First-principles data

| formula | space group | case | functional | remark | result |
|---|---|---|---|---|---|
| SrAgAlF6 | P-31c, trigonal | electron carriers | HSE06 with spin–orbit coupling | - | Seebeck coefficient at 600 K (doping 1e+18 per cm³) -514 μV/K; Seebeck coefficient at 600 K (doping 1e+19 per cm³) -317 μV/K; Seebeck coefficient at 600 K (doping 1e+20 per cm³) -141 μV/K |
| BaGa4O7 | C2/c, monoclinic | electron carriers | r2SCAN with spin–orbit coupling | - | Seebeck coefficient at 600 K (doping 1e+18 per cm³) -458 μV/K; Seebeck coefficient at 600 K (doping 1e+19 per cm³) -264 μV/K; Seebeck coefficient at 600 K (doping 1e+20 per cm³) -100 μV/K |
| Sr4SnO6 | R-3c, rhombohedral | electron carriers | r2SCAN with spin–orbit coupling | - | Seebeck coefficient at 600 K (doping 1e+18 per cm³) -455 μV/K; Seebeck coefficient at 600 K (doping 1e+19 per cm³) -261 μV/K; Seebeck coefficient at 600 K (doping 1e+20 per cm³) -98 μV/K |
| HfZr3O8 | P1 | electrons | HSE06 with spin–orbit coupling | - | Seebeck coefficient at 600 K (doping 1e+18 per cm³) -792 μV/K; Seebeck coefficient at 600 K (doping 1e+19 per cm³) -594 μV/K; Seebeck coefficient at 600 K (doping 1e+20 per cm³) -396 μV/K; Seebeck coefficient at 600 K (doping 1e+21 per cm³) -208 μV/K |
| BaCaPb | Pnma, orthorhombic | electron carriers | r2SCAN with spin–orbit coupling | The undoped crystal's own electrons and holes change the coefficient by 10 μV/K or more up to 10¹⁹ per cm³ at 600 K and up to 10²⁰ at 900 K, and the second set's often at heavier doping and lower temperature too. Those values hang on the gap, and on giving electrons and holes the same relaxation time. r2SCAN usually makes a gap too narrow. HSE06 gives these bands a gap of 0.38 eV | Seebeck coefficient at 600 K (doping 1e+18 per cm³) -169 μV/K; Seebeck coefficient at 600 K (doping 1e+19 per cm³) -253 μV/K; Seebeck coefficient at 600 K (doping 1e+20 per cm³) -131 μV/K; Seebeck coefficient at 600 K (doping 1e+21 per cm³) -77 μV/K |
| cubic strontium hafnate | - | electron carriers | r2SCAN with spin–orbit coupling | - | Seebeck coefficient at 600 K (doping 1e+18 per cm³) -583 μV/K; Seebeck coefficient at 600 K (doping 1e+19 per cm³) -386 μV/K; Seebeck coefficient at 600 K (doping 1e+20 per cm³) -201 μV/K; Seebeck coefficient at 600 K (doping 1e+21 per cm³) -78 μV/K |
| cubic pyrochlore scandium pyrogermanate | - | electron carriers | r2SCAN with spin–orbit coupling | - | Seebeck coefficient at 600 K (doping 1e+18 per cm³) -810 μV/K; Seebeck coefficient at 600 K (doping 1e+19 per cm³) -612 μV/K; Seebeck coefficient at 600 K (doping 1e+20 per cm³) -414 μV/K; Seebeck coefficient at 600 K (doping 1e+21 per cm³) -219 μV/K |
| Sr4Ta2O9 | P6_3/m, hexagonal | holes | HSE06 with spin–orbit coupling | The holes are so heavy that they may hop rather than move in bands, which the calculation assumes | Seebeck coefficient at 600 K (doping 1e+18 per cm³) 799 μV/K; Seebeck coefficient at 600 K (doping 1e+19 per cm³) 600 μV/K; Seebeck coefficient at 600 K (doping 1e+20 per cm³) 402 μV/K; Seebeck coefficient at 600 K (doping 1e+21 per cm³) 203 μV/K |
| Ca2Sb | I4/mmm, tetragonal | holes | HSE06 with spin–orbit coupling | - | Seebeck coefficient at 600 K (doping 1e+18 per cm³) -132 μV/K; Seebeck coefficient at 600 K (doping 1e+19 per cm³) 297 μV/K; Seebeck coefficient at 600 K (doping 1e+20 per cm³) 309 μV/K; Seebeck coefficient at 600 K (doping 1e+21 per cm³) 129 μV/K |
| TaO2 (tantalum dioxide) | I4_1/a, tetragonal | electron carriers | HSE06 with spin–orbit coupling | - | Seebeck coefficient at 600 K (doping 1e+18 per cm³) -615 μV/K; Seebeck coefficient at 600 K (doping 1e+19 per cm³) -418 μV/K; Seebeck coefficient at 600 K (doping 1e+20 per cm³) -234 μV/K; Seebeck coefficient at 600 K (doping 1e+21 per cm³) -95 μV/K |
| GaAl2P3 | Cc | holes | r2SCAN with spin–orbit coupling | - | Seebeck coefficient at 600 K (doping 1e+18 per cm³) 666 μV/K; Seebeck coefficient at 600 K (doping 1e+19 per cm³) 468 μV/K; Seebeck coefficient at 600 K (doping 1e+20 per cm³) 274 μV/K; Seebeck coefficient at 600 K (doping 1e+21 per cm³) 105 μV/K |
| In(TeO3)F | P2_1/c, monoclinic | holes | r2SCAN with spin–orbit coupling | - | Seebeck coefficient at 600 K (doping 1e+18 per cm³) 772 μV/K; Seebeck coefficient at 600 K (doping 1e+19 per cm³) 574 μV/K; Seebeck coefficient at 600 K (doping 1e+20 per cm³) 376 μV/K; Seebeck coefficient at 600 K (doping 1e+21 per cm³) 188 μV/K |
| HfP2O7 (hafnium pyrophosphate) | Pa-3, cubic | electron carriers | HSE06 with spin–orbit coupling | - | Seebeck coefficient at 600 K (doping 1e+18 per cm³) -673 μV/K; Seebeck coefficient at 600 K (doping 1e+19 per cm³) -475 μV/K; Seebeck coefficient at 600 K (doping 1e+20 per cm³) -280 μV/K; Seebeck coefficient at 600 K (doping 1e+21 per cm³) -104 μV/K |
| Zn3InAlSe6 | R3 | electrons | r2SCAN with spin–orbit coupling | - | Seebeck coefficient at 600 K (doping 1e+18 per cm³) -368 μV/K; Seebeck coefficient at 600 K (doping 1e+19 per cm³) -183 μV/K; Seebeck coefficient at 600 K (doping 1e+20 per cm³) -60 μV/K |
| YCu2ScO2Se2 | P4mm | holes | r2SCAN with spin–orbit coupling | The undoped crystal's own electrons and holes change the coefficient by 10 μV/K or more up to 10¹⁸ per cm³ at 900 K, and the second set's often at heavier doping and lower temperature too. Those values hang on the gap, and on giving electrons and holes the same relaxation time. r2SCAN usually makes a gap too narrow. HSE06 gives these bands a gap of 2.10 eV | Seebeck coefficient at 600 K (doping 1e+18 per cm³) 720 μV/K; Seebeck coefficient at 600 K (doping 1e+19 per cm³) 522 μV/K; Seebeck coefficient at 600 K (doping 1e+20 per cm³) 328 μV/K; Seebeck coefficient at 600 K (doping 1e+21 per cm³) 152 μV/K |
| AsTeS2 | P1, triclinic | holes | HSE06 with spin–orbit coupling | - | Seebeck coefficient at 600 K (doping 1e+18 per cm³) 669 μV/K; Seebeck coefficient at 600 K (doping 1e+19 per cm³) 471 μV/K; Seebeck coefficient at 600 K (doping 1e+20 per cm³) 274 μV/K; Seebeck coefficient at 600 K (doping 1e+21 per cm³) 83 μV/K |
| CaO2 | Pna21 | electrons | HSE06 with spin–orbit coupling | - | Seebeck coefficient at 600 K (doping 1e+18 per cm³) -818 μV/K; Seebeck coefficient at 600 K (doping 1e+19 per cm³) -620 μV/K; Seebeck coefficient at 600 K (doping 1e+20 per cm³) -422 μV/K; Seebeck coefficient at 600 K (doping 1e+21 per cm³) -227 μV/K |
| huntite-type yttrium gallium borate | - | electron carriers | r2SCAN with spin–orbit coupling | - | Seebeck coefficient at 600 K (doping 1e+18 per cm³) -585 μV/K; Seebeck coefficient at 600 K (doping 1e+19 per cm³) -390 μV/K; Seebeck coefficient at 600 K (doping 1e+20 per cm³) -219 μV/K; Seebeck coefficient at 600 K (doping 1e+21 per cm³) -88 μV/K |
| Sr3Ga4O9 | P-1, triclinic | holes | r2SCAN with spin–orbit coupling | The holes are so heavy that they may hop rather than move in bands, which the calculation assumes | Seebeck coefficient at 600 K (doping 1e+18 per cm³) 785 μV/K; Seebeck coefficient at 600 K (doping 1e+19 per cm³) 587 μV/K; Seebeck coefficient at 600 K (doping 1e+20 per cm³) 389 μV/K; Seebeck coefficient at 600 K (doping 1e+21 per cm³) 194 μV/K |
| Ag4Hg3Sn2Se9 | P1, triclinic | electron carriers | HSE06 with spin–orbit coupling | - | Seebeck coefficient at 600 K (doping 1e+18 per cm³) -352 μV/K; Seebeck coefficient at 600 K (doping 1e+19 per cm³) -170 μV/K; Seebeck coefficient at 600 K (doping 1e+20 per cm³) -55 μV/K |
| LaInSe2 | Amm2, orthorhombic | electron carriers | r2SCAN with spin–orbit coupling | The undoped crystal's own electrons and holes change the coefficient by 10 μV/K or more up to 10¹⁸ per cm³ at 300 K, up to 10¹⁹ at 600 K and up to 10²⁰ at 900 K, and the second set's often at heavier doping and lower temperature too. Those values, of which some even have their sign reversed, hang on the gap, and on giving electrons and holes the same relaxation time. r2SCAN usually makes a gap too narrow. HSE06 gives these bands a gap of 0.32 eV | Seebeck coefficient at 600 K (doping 1e+18 per cm³) 38 μV/K; Seebeck coefficient at 600 K (doping 1e+19 per cm³) -118 μV/K; Seebeck coefficient at 600 K (doping 1e+20 per cm³) -209 μV/K; Seebeck coefficient at 600 K (doping 1e+21 per cm³) -68 μV/K |
| hexagonal GST | - | holes | HSE06 with spin–orbit coupling | - | Seebeck coefficient at 600 K (doping 1e+18 per cm³) 26 μV/K; Seebeck coefficient at 600 K (doping 1e+19 per cm³) 53 μV/K; Seebeck coefficient at 600 K (doping 1e+20 per cm³) 111 μV/K; Seebeck coefficient at 600 K (doping 1e+21 per cm³) 16 μV/K |
| YRh3Si2 | P6/mmm, hexagonal | electron carriers | HSE06 with spin–orbit coupling | - | Seebeck coefficient at 600 K (doping 1e+18 per cm³) -4 μV/K; Seebeck coefficient at 600 K (doping 1e+19 per cm³) -4 μV/K; Seebeck coefficient at 600 K (doping 1e+20 per cm³) -5 μV/K; Seebeck coefficient at 600 K (doping 1e+21 per cm³) -7 μV/K |
| Li3(TeO3)(OH) | P2_1/m, monoclinic | holes | HSE06 with spin–orbit coupling | - | Seebeck coefficient at 600 K (doping 1e+18 per cm³) 730 μV/K; Seebeck coefficient at 600 K (doping 1e+19 per cm³) 532 μV/K; Seebeck coefficient at 600 K (doping 1e+20 per cm³) 335 μV/K; Seebeck coefficient at 600 K (doping 1e+21 per cm³) 152 μV/K |
| AgP2 | P21/c | electrons | r2SCAN with spin–orbit coupling | The undoped crystal's own electrons and holes change the coefficient by 10 μV/K or more up to 10¹⁸ per cm³ at 900 K, and the second set's often at heavier doping and lower temperature too. Those values hang on the gap, and on giving electrons and holes the same relaxation time. r2SCAN usually makes a gap too narrow. HSE06 gives these bands a gap of 1.23 eV | Seebeck coefficient at 600 K (doping 1e+18 per cm³) -587 μV/K; Seebeck coefficient at 600 K (doping 1e+19 per cm³) -392 μV/K; Seebeck coefficient at 600 K (doping 1e+20 per cm³) -217 μV/K; Seebeck coefficient at 600 K (doping 1e+21 per cm³) -108 μV/K |
| tetragonal bismuth oxybromide | - | holes | r2SCAN with spin–orbit coupling | - | Seebeck coefficient at 600 K (doping 1e+18 per cm³) 777 μV/K; Seebeck coefficient at 600 K (doping 1e+19 per cm³) 579 μV/K; Seebeck coefficient at 600 K (doping 1e+20 per cm³) 382 μV/K; Seebeck coefficient at 600 K (doping 1e+21 per cm³) 196 μV/K |
| K2PdSe2 | Immm, orthorhombic | holes | HSE06 with spin–orbit coupling | - | Seebeck coefficient at 600 K (doping 1e+18 per cm³) 671 μV/K; Seebeck coefficient at 600 K (doping 1e+19 per cm³) 473 μV/K; Seebeck coefficient at 600 K (doping 1e+20 per cm³) 277 μV/K; Seebeck coefficient at 600 K (doping 1e+21 per cm³) 104 μV/K |
| Sr4SnSe5 | I4, tetragonal | holes | HSE06 with spin–orbit coupling | - | Seebeck coefficient at 600 K (doping 1e+18 per cm³) 654 μV/K; Seebeck coefficient at 600 K (doping 1e+19 per cm³) 455 μV/K; Seebeck coefficient at 600 K (doping 1e+20 per cm³) 255 μV/K; Seebeck coefficient at 600 K (doping 1e+21 per cm³) 44 μV/K |
| YAgP2S6 | P-31c, trigonal | holes | HSE06 with spin–orbit coupling | - | Seebeck coefficient at 600 K (doping 1e+18 per cm³) 776 μV/K; Seebeck coefficient at 600 K (doping 1e+19 per cm³) 578 μV/K; Seebeck coefficient at 600 K (doping 1e+20 per cm³) 380 μV/K; Seebeck coefficient at 600 K (doping 1e+21 per cm³) 185 μV/K |
| InVO4 (indium vanadate) | I4_1/amd, tetragonal | holes | HSE06 with spin–orbit coupling | - | Seebeck coefficient at 600 K (doping 1e+18 per cm³) 763 μV/K; Seebeck coefficient at 600 K (doping 1e+19 per cm³) 565 μV/K; Seebeck coefficient at 600 K (doping 1e+20 per cm³) 368 μV/K; Seebeck coefficient at 600 K (doping 1e+21 per cm³) 181 μV/K |
| hexagonal hafnium diboride | - | holes | r2SCAN with spin–orbit coupling | The undoped crystal's own electrons and holes change the coefficient by 10 μV/K or more up to 10²¹ per cm³ at 300 K, up to 10²¹ at 600 K and up to 10²¹ at 900 K, and the second set's often at heavier doping and lower temperature too. Those values, of which some even have their sign reversed, hang on the overlap, and on giving electrons and holes the same relaxation time. r2SCAN can close a real gap. HSE06 gives these bands no gap | Seebeck coefficient at 600 K (doping 1e+18 per cm³) -22 μV/K; Seebeck coefficient at 600 K (doping 1e+19 per cm³) -22 μV/K; Seebeck coefficient at 600 K (doping 1e+20 per cm³) -22 μV/K; Seebeck coefficient at 600 K (doping 1e+21 per cm³) -27 μV/K |
| Th3P4 (thorium(IV) phosphide) | I-43d, cubic | holes | r2SCAN with spin–orbit coupling | The undoped crystal's own electrons and holes change the coefficient by 10 μV/K or more up to 10¹⁹ per cm³ at 600 K and up to 10²⁰ at 900 K, and the second set's often at heavier doping and lower temperature too. Those values, of which some even have their sign reversed, hang on the gap, and on giving electrons and holes the same relaxation time. r2SCAN usually makes a gap too narrow. HSE06 gives these bands a gap of 0.55 eV | Seebeck coefficient at 600 K (doping 1e+18 per cm³) 28 μV/K; Seebeck coefficient at 600 K (doping 1e+19 per cm³) 453 μV/K; Seebeck coefficient at 600 K (doping 1e+20 per cm³) 320 μV/K; Seebeck coefficient at 600 K (doping 1e+21 per cm³) 147 μV/K |